Computed values

Compound  Symmetry  Functional  Result
tin disulfide  P6₃/mmc  r²SCAN with spin–orbit coupling  magnitude of the valence-band spin splitting 0.00 meV; valence-band spin-splitting coefficient α 0.00 eV Å; energy separation of the spin-split conduction bands 0.00 meV; spin-splitting parameter α of the conduction band 0.00 eV Å
KPbVO4  Pnma  r²SCAN with spin–orbit coupling  magnitude of the valence-band spin splitting 0.00 meV; valence-band spin-splitting coefficient α 0.00 eV Å; energy separation of the spin-split conduction bands 0.00 meV; spin-splitting parameter α of the conduction band 0.00 eV Å
C₁₄H₁₂N₄  P1̄  r²SCAN with spin–orbit coupling  magnitude of the valence-band spin splitting 0.00 meV; valence-band spin-splitting coefficient α 0.00 eV Å; energy separation of the spin-split conduction bands 0.00 meV; spin-splitting parameter α of the conduction band 0.00 eV Å
beta-osmium tetraphosphide  -  r²SCAN with spin–orbit coupling  magnitude of the valence-band spin splitting 0.00 meV; valence-band spin-splitting coefficient α 0.00 eV Å; energy separation of the spin-split conduction bands 0.00 meV; spin-splitting parameter α of the conduction band 0.00 eV Å
KZnInF₆  P3̄1c  r²SCAN with spin–orbit coupling  magnitude of the valence-band spin splitting 0.00 meV; valence-band spin-splitting coefficient α 0.00 eV Å; energy separation of the spin-split conduction bands 0.00 meV; spin-splitting parameter α of the conduction band 0.00 eV Å
PdSe₂S₄Br₂  P1̄  r²SCAN with spin–orbit coupling  magnitude of the valence-band spin splitting 0.00 meV; valence-band spin-splitting coefficient α 0.00 eV Å; energy separation of the spin-split conduction bands 0.00 meV; spin-splitting parameter α of the conduction band 0.00 eV Å
SrMg₂H₆  P4/mmm  r²SCAN with spin–orbit coupling  magnitude of the valence-band spin splitting 0.00 meV; valence-band spin-splitting coefficient α 0.00 eV Å; energy separation of the spin-split conduction bands 0.00 meV; spin-splitting parameter α of the conduction band 0.00 eV Å
Ba₂ZnO₃  C2/c  r²SCAN with spin–orbit coupling  magnitude of the valence-band spin splitting 0.00 meV; valence-band spin-splitting coefficient α 0.00 eV Å; energy separation of the spin-split conduction bands 0.00 meV; spin-splitting parameter α of the conduction band 0.00 eV Å
Cd₂ZnTeO₆  R3  r²SCAN with spin–orbit coupling  magnitude of the valence-band spin splitting 16 meV; energy separation of the spin-split conduction bands 0.00 meV
CsYTiSe₄  P2₁/m  r²SCAN with spin–orbit coupling  magnitude of the valence-band spin splitting 0.00 meV; valence-band spin-splitting coefficient α 0.00 eV Å; energy separation of the spin-split conduction bands 0.00 meV; spin-splitting parameter α of the conduction band 0.00 eV Å
Na₃TlF₆  R3̄  r²SCAN with spin–orbit coupling  magnitude of the valence-band spin splitting 0.00 meV; valence-band spin-splitting coefficient α 0.00 eV Å; energy separation of the spin-split conduction bands 0.00 meV; spin-splitting parameter α of the conduction band 0.00 eV Å
Na₂CdThS₄  P2/m  r²SCAN with spin–orbit coupling  magnitude of the valence-band spin splitting 0.00 meV; valence-band spin-splitting coefficient α 0.00 eV Å; energy separation of the spin-split conduction bands 0.00 meV; spin-splitting parameter α of the conduction band 0.00 eV Å
NaCa₂ScBr₈  P2/m  r²SCAN with spin–orbit coupling  magnitude of the valence-band spin splitting 0.00 meV; valence-band spin-splitting coefficient α 0.00 eV Å; energy separation of the spin-split conduction bands 0.00 meV; spin-splitting parameter α of the conduction band 0.00 eV Å
SrNbAsO₆  P312  r²SCAN with spin–orbit coupling  magnitude of the valence-band spin splitting 11 meV; energy separation of the spin-split conduction bands 0.00 meV
C22H26O4  P-1  r²SCAN with spin–orbit coupling  magnitude of the valence-band spin splitting 0.00 meV; valence-band spin-splitting coefficient α 0.00 eV Å; energy separation of the spin-split conduction bands 0.00 meV; spin-splitting parameter α of the conduction band 0.00 eV Å
orthorhombic CsCaI3  Pnma  r²SCAN with spin–orbit coupling  magnitude of the valence-band spin splitting 0.00 meV; valence-band spin-splitting coefficient α 0.00 eV Å; energy separation of the spin-split conduction bands 0.00 meV; spin-splitting parameter α of the conduction band 0.00 eV Å
LiAl(CN₂)₂  Pbcn  r²SCAN with spin–orbit coupling  magnitude of the valence-band spin splitting 0.00 meV; valence-band spin-splitting coefficient α 0.00 eV Å; energy separation of the spin-split conduction bands 0.00 meV; spin-splitting parameter α of the conduction band 0.00 eV Å
Na₂Pd₃O₄  Immm  r²SCAN with spin–orbit coupling  magnitude of the valence-band spin splitting 0.00 meV; valence-band spin-splitting coefficient α 0.00 eV Å; energy separation of the spin-split conduction bands 0.00 meV; spin-splitting parameter α of the conduction band 0.00 eV Å
BiSF  P63mc  r²SCAN with spin–orbit coupling  magnitude of the valence-band spin splitting 37 meV; energy separation of the spin-split conduction bands 680 meV
iodyl fluoride  P2₁2₁2₁  r²SCAN with spin–orbit coupling  magnitude of the valence-band spin splitting 29 meV; valence-band spin-splitting coefficient α 0.23 eV Å; energy separation of the spin-split conduction bands 110 meV; spin-splitting parameter α of the conduction band 0.67 eV Å
Hg₆Ge₂O₇  C2/m  r²SCAN with spin–orbit coupling  magnitude of the valence-band spin splitting 0.00 meV; valence-band spin-splitting coefficient α 0.00 eV Å; energy separation of the spin-split conduction bands 0.00 meV; spin-splitting parameter α of the conduction band 0.00 eV Å
aluminum monosulfide  Imm2  r²SCAN with spin–orbit coupling  magnitude of the valence-band spin splitting 23 meV; energy separation of the spin-split conduction bands 5 meV
strontium molybdate  Cmcm  r²SCAN with spin–orbit coupling  magnitude of the valence-band spin splitting 0.00 meV; valence-band spin-splitting coefficient α 0.00 eV Å; energy separation of the spin-split conduction bands 0.00 meV; spin-splitting parameter α of the conduction band 0.00 eV Å
C₁₃H₂₁Cl₂FN₂Pd  P1̄  r²SCAN with spin–orbit coupling  magnitude of the valence-band spin splitting 0.00 meV; valence-band spin-splitting coefficient α 0.00 eV Å; energy separation of the spin-split conduction bands 0.00 meV; spin-splitting parameter α of the conduction band 0.00 eV Å
barium selenite  R3c  r²SCAN with spin–orbit coupling  magnitude of the valence-band spin splitting 0.00 meV; valence-band spin-splitting coefficient α 0.09 eV Å; energy separation of the spin-split conduction bands 0.00 meV; spin-splitting parameter α of the conduction band 0.12 eV Å
indium oxyfluoride  Pmmn  r²SCAN with spin–orbit coupling  magnitude of the valence-band spin splitting 0.00 meV; valence-band spin-splitting coefficient α 0.00 eV Å; energy separation of the spin-split conduction bands 0.00 meV; spin-splitting parameter α of the conduction band 0.00 eV Å
C₈H₈Br₂N₂OSTe  P1̄  r²SCAN with spin–orbit coupling  magnitude of the valence-band spin splitting 0.00 meV; valence-band spin-splitting coefficient α 0.00 eV Å; energy separation of the spin-split conduction bands 0.00 meV; spin-splitting parameter α of the conduction band 0.00 eV Å
C₂₈H₃₂CdN₂O₄P₂S₄  P1̄  r²SCAN with spin–orbit coupling  magnitude of the valence-band spin splitting 0.00 meV; valence-band spin-splitting coefficient α 0.00 eV Å; energy separation of the spin-split conduction bands 0.00 meV; spin-splitting parameter α of the conduction band 0.00 eV Å
Li₂Ba₆Pb₃(P₄O₁₃)₂(P₂O₇)₂  P1̄  r²SCAN with spin–orbit coupling  magnitude of the valence-band spin splitting 0.00 meV; valence-band spin-splitting coefficient α 0.00 eV Å; energy separation of the spin-split conduction bands 0.00 meV; spin-splitting parameter α of the conduction band 0.00 eV Å
YInTe₂  Amm2  r²SCAN with spin–orbit coupling  magnitude of the valence-band spin splitting 170 meV; energy separation of the spin-split conduction bands 3 meV; spin-splitting parameter α of the conduction band 1.1 eV Å
FrRb2Au3P2  R-3m  r²SCAN with spin–orbit coupling  magnitude of the valence-band spin splitting 0.00 meV; valence-band spin-splitting coefficient α 0.00 eV Å; energy separation of the spin-split conduction bands 0.00 meV; spin-splitting parameter α of the conduction band 0.00 eV Å
C12H12BN8O4PbRe  P-1  r²SCAN with spin–orbit coupling  magnitude of the valence-band spin splitting 0.00 meV; valence-band spin-splitting coefficient α 0.00 eV Å; energy separation of the spin-split conduction bands 0.00 meV; spin-splitting parameter α of the conduction band 0.00 eV Å